Simulation summary

Calculations on the vapor-phase elimination of atomic Cl from SiOCl(OH) to give SiO(OH) with PBE0-D3(BJ)//ωB97X-D3(BJ) (remark: not checked against measurements) yield a 0 K bond dissociation energy of 4.42 eV.
With DFT-PBEsol, we obtain for interstitial H at the coincidence interface of RuAl(110) with Ti(0001) (one solute atom per 1.26 nm², matched at 10:18 surface cells, rotated by 5.3°, Ti strained by -2.2% and -4.2%) (remark: not checked against measurements; an idealized interface, with no sites tried inside the Ti) an E_seg at the most stable site, relative to a bulk RuAl interstitial site (negative = bound) of -0.79 eV.
Calculations on the Σ3 (44-5)/(-2-27)[1-10] asymmetric tilt grain boundary in CsCl-type IrAl with DFT-r2SCAN (remark: not checked against measurements) yield a W_sep of 4.30 J/m².
With optB88-vdW//rev-vdW-DF2, we obtain for the reaction Ru(acac)3(g) + 24 H2O(g) → Ru(s) + 15 CO2(g) + 69/2 H2(g) (acac: acetylacetonate) (remark: this method missed its lab check, putting depositions too far uphill) a reaction energy from total electronic energies of 11.66 eV, a free energy of reaction, ΔG_r, at 200 °C and a partial pressure of 1 bar for each gas of -7.72 eV, a free energy of reaction, ΔG_r, at 300 °C and a partial pressure of 1 bar for each gas of -10.45 eV and a free energy of reaction, ΔG_r, at 400 °C and a partial pressure of 1 bar for each gas of -13.26 eV.
Calculations on the gas-phase ligand exchange Mo(CH2CHCH2)Cp(CO)2 + SiH2Cl2 → MoCpCl(CO)2 + SiH2ClCH2CHCH2 with ωB97X-D3(BJ) yield a bond length r(Mo–C) (reactant 1, reacting bond) of 2.20 angstrom, a Mayer bond order of the reacting Mo-C bond in the first reactant of 1.98, a Hirshfeld charge of Mo in the first reactant of 0.38 e, a reacting Si-Cl bond distance in reactant 2 of 2.04 angstrom, a Si–Cl Mayer bond order in the second reactant (reacting bond) of 1.18 and a Hirshfeld (stockholder) charge of silicon in the second reactant of 0.35 e.
With ωB97X-D3(BJ), we obtain for the transition state of the gas-phase protolysis MoO2Cl2 + HN(CH3)2 → MoO2(N(CH3)2)Cl + HCl (on the singlet potential energy surface) an incipient H–Cl bond distance of 1.44 angstrom and a forming-bond H-Cl Mayer BO of 0.70.
With scalar-relativistic r2SCAN, we obtain for an isolated neutral F–Zn atom pair (lowest electronic state found, positive when Zn carries the partial positive charge) a dipole moment with the atoms 1 Å apart of -1.91 D, a dipole moment with the atoms 1.1 Å apart of -0.99 D, a dipole moment with the atoms 1.2 Å apart of -0.28 D, a dipole moment with the atoms 1.3 Å apart of 0.32 D, a dipole moment with the atoms 1.4 Å apart of 0.87 D and a dipole moment with the atoms 1.5 Å apart of 1.40 D.
With DFT-r2SCAN, we obtain for a Zn atom (bonded to 4 O; 2.59 Å from the defect) at interstitial H (charge +1; as a hydroxyl; nearest metals Ga at 2.4 Å, Zn at 2.4 Å, Zn at 2.6 Å, Ga at 3.2 Å and Zn at 3.4 Å) in amorphous In-Ga-Zn-O (In:Ga:Zn = 1:3:6) (remark: not checked against measurements; a learned potential made the glass; without the cell's charged background, about 0.2 eV higher per unit of positive charge; with the core hole its sign may differ) an initial-state Zn 1s core-level shift (CLS) from the mean Zn binding energy in the defect-free film of 0.33 eV and an initial-state contribution to the Zn 1s binding energy shift, referenced to the same atom with no defect present of 0.20 eV.
Calculations on the hydrogen–oxygen complex (H_i–O_i) in monoclinic HfO2 [#14] (charge +1, at a 3-fold site of O, C1 symmetry, local vibrational mode: the highest of 4, mainly a stretch of O-H) with DFT-r2SCAN yield a change in harmonic wavenumber upon deuteration at the defect's H site of -962.2 cm^-1, a ν(H)/ν(D) (harmonic, H → D at the defect) of 1.375 and a harmonic isotopic shift on replacing ¹⁶O with ¹⁸O at a site 0.97 Å from the defect's H of -11.0 cm^-1.
Calculations on an O atom (bonded to 3 In at 2.07 to 2.14 Å) in amorphous In-Ga-O with In:Ga = 3:1 (no defects, quench #3) with r2SCAN with semicore states (remark: such values missed their lab check; a learned potential made the glass) yield an electric quadrupole coupling constant C_Q of the O-17 nucleus of 4.19 MHz.
Calculations on an isolated neutral Co–Pd atom pair (lowest-energy state found, ratio of the interatomic potential to the unscreened nuclear repulsion) with scalar-relativistic r2SCAN (remark: not checked against measurements) yield a screening function at r = 0.7 Å of 0.0219 and a screening function at r = 0.8 Å of 0.0144.
Calculations on a Zn atom (neighbours O at 1.84, 1.87 and 1.96 Å; nearest metal Ga at 3.05 Å; 2.42 Å from the defect) at an O vacancy (charge +2; the missing O was bonded to 2 In and 1 Zn; nearest metals In at 1.9 Å, In at 2.3 Å, Zn at 2.4 Å, Ga at 3.4 Å and Ga at 3.5 Å) in InGaZnO4 (amorphous) with LAK on r2SCAN geometries (remark: such values missed their lab check; a learned potential made the glass; includes a lasting rearrangement of the glass) yield a zinc-67 quadrupolar coupling C_Q of 53.0 MHz and an asymmetry parameter η of the electric field gradient tensor of 0.38.